Simulation summary

| compound | space group | case | functional | remark | result |
|---|---|---|---|---|---|
| Sc2Pd4Zn3 | C2/m | - | vdW-DF2 | - | DOS within ~0.4 eV of EF 0.382 states/eV per atom |
| Hg7MgS2Te6 | Pm | - | PBEsol | - | volume per atom 32.4 Å³ per atom |
| cobalt aluminum germanide (Co2AlGe) | Fm-3m | - | r2SCAN | - | DOS within ~0.4 eV of EF 0.306 states/eV per atom; spin polarization P close to the Fermi level 37.37 %; largest local spin magnetic moment μ_spin 0.801 μ_B |
| Ca2AgIn | Pmma | (100) surface, 10.5 Å film | MS1 | - | calculated Eg 0.00 eV |
| Zr2Ge | P31m | neutral Zr vacancy (11-fold site), 27-atom cell, Ge-rich | HSE06 | doubtful: it includes the strain energy of another functional's geometry | formation energy 2.74 eV |
| AlB3N3As | Pm | point defect V_N^{0} (site 2 of 3), 32-atom supercell, elemental reference states | MS-B86bl | doubtful: it includes the strain energy of another functional's geometry | formation energy 3.04 eV |
| HfVS4 | P-3m1 | neutral V-on-Hf antisite, 36-atom cell | rVV10 | - | DOS within ~0.4 eV of EF 0.528 states/eV per atom; spin polarization P close to the Fermi level 83.16 %; net magnetic moment of the simulation cell (spin only) 7.179 μ_B; largest local spin magnetic moment μ_spin 1.129 μ_B |
| Zr4MnRh3 intermetallic | P4/mmm | (110) face, 6.8 Å slab | r2SCAN | - | spin polarization P close to the Fermi level -24.16 %; largest local spin magnetic moment μ_spin 3.691 μ_B |
| zinc thallium indium selenide (Zn3TlInSe6) | R3 | - | HSE06 | doubtful: it includes the strain energy of another functional's geometry | energy relative to the composition-weighted average of Zn3In2Se6 and Zn3Tl2Se6 in their R3 forms -1.192 meV atom⁻¹ |
| AuIn2 intermetallic | I4/mcm | - | r2SCAN | - | B0 74 GPa |
| Sc2IrO6 | P42/mnm | (001) surface, 18.7 Å film | HSEsol+SOC | doubtful: it includes the strain energy of another functional's geometry | surface energy per unit area 1.58 J/m2 |
| RhPt2Cu8 intermetallic | C2/m | - | MACE-MPA-0 (machine-learned potential) | - | ΔHf -0.06 eV atom⁻¹ |